Calculated properties

Pt3SeTe5 in No. 157, (10-10) surface plane, 12.1 Å film | SG4 (remark: doubtful: it includes the strain energy of another functional's geometry) | specific surface energy 0.89 J/m²
Ca4Ag4Te4ICl3 in Cm | LDA (remark: doubtful: it includes the strain energy of another functional's geometry) | mixing enthalpy with respect to R-3m CaAgTeI and R-3m CaAgTeCl 27.39 meV/atom
Hf2IrAl3 in R-3m, neutral Hf-on-Al antisite, 24-atom cell | r²SCAN | electronic DOS in a window of about ±0.4 eV centered on the Fermi energy 0.647 states/eV per atom
MgBeSnPbAs4 in No. 82 | PBE0 | computed band gap 1.48 eV
ThHg3 in No. 194, indium substitutional on mercury (In_Hg), 1 in 18 | GGA-PBEsol | electronic DOS in a window of about ±0.4 eV centered on the Fermi energy 0.585 states/eV per atom
YIrZn in P31m, Sc substituting for Y, 1 in 9 | r²SCAN | electronic DOS in a window of about ±0.4 eV centered on the Fermi energy 0.452 states/eV per atom
Cu2GaAlSe4 in I-42m | r²SCAN | lattice constant a 5.544 Å | lattice parameter c 11.29 Å
Ca2CuF8 in No. 12, (100) surface plane, 4.4 Å film | GAM | net magnetization 0.09 μB per atom